Simulation summary

## Mg2TiSiO6 (#146), -3% axial strain along [1-100] at fixed cross-section
RPBE results
hole effective mass (harmonic mean over directions): 1.624 m₀
strain energy per atom: 9.894 meV/atom
tension-positive uniaxial stress: -10.75 GPa

## ZrNb7N8 (C2/m), +2% biaxial strain in the (010) plane
DFT-LDA results
DOS within ~0.4 eV of E_F: 0.390 states/eV per atom

## Mn2CoNi (#123)
PET-OMat-S (machine-learned potential) results
C44: 101.5 GPa
Poisson's ratio (Voigt–Reuss–Hill average): 0.309
v_L (polycrystal): 5.829 km/s
transverse sound velocity v_t of the polycrystalline aggregate: 3.066 km/s
elastic Debye temperature θ_D: 445.2 K

## BiInO3 (#148)
SevenNet-0+D3(BJ) (machine-learned potential) results
formation energy: -1.48 eV atom⁻¹